Q: What does HISS give for Cr on Hf's site in monoclinic HfO2 (P21/c) (net spin 2 μB at charge 0 and 3 μB at charge -1) (remark: such values missed their lab check)?
A: The relaxation energy (charge 0, from the geometry of charge -1) is 1.14 eV, the Huang Rhys factor (charge 0, from the geometry of charge -1) is 23, the effective phonon energy (charge 0, along the 0/-1 configuration coordinate) is 44 meV, the relaxation energy (charge -1, from the geometry of charge 0) is 1.36 eV, the Huang Rhys factor (charge -1, from the geometry of charge 0) is 29 and the effective phonon energy (charge -1, along the 0/-1 configuration coordinate) is 43 meV.

Task: estimate the r²SCAN+rVV10//rev-vdW-DF2 result for the overall reaction 2 Ni(CO)4(g) + 3 SiH2Cl2(g) → Ni2Si(s) + 2 SiHCl3(g) + 8 CO(g) + 2 H2(g) (remark: this method missed its lab check, putting depositions too far uphill).
Answer: electronic reaction energy 4.06 eV, reaction free energy with each gas at 1 bar (200 °C) -0.68 eV, reaction free energy with each gas at 1 bar (300 °C) -1.57 eV and reaction free energy with each gas at 1 bar (400 °C) -2.46 eV

Q: What does RPBE//r²SCAN+rVV10 give for the etch step *Zr + *OH + HF(g) → *Zr-F + H2O(g) (HF turning OH into H2O) on hydroxylated monoclinic ZrO2(001) surface bearing 7.5 bridging OH/nm² (A = 1.07 nm² per surface cell) (remark: not checked against measurements)?
A: The adsorption energy before reaction (negative if bound) is -0.16 eV, the reaction energy (from the separated reactants to the separated products) is -0.47 eV and the reaction energy (from the separated reactants to the adsorbed products, before desorption) is -0.40 eV.

Task: estimate the r²SCAN ΔSCF on r²SCAN+rVV10 geometries result for a Hf atom (bonded to 9 N of the surface) of the adsorbed product of the step HfCl3* → HfCl2* + Cl* (earlier: HfCl4 dissociates at its bond to Cl) on bare (0001) face of beta-Si3N4 (0.67 nm⁻² coverage) (remark: not checked against measurements; the surface is metastable, as it has a lower form; the product may have lower forms; less sure for a transition metal in a compound).
Answer: initial-state part of the Hf 4f7/2 shift (relative to Hf bonded to 4 Cl in gaseous HfCl4) -0.23 eV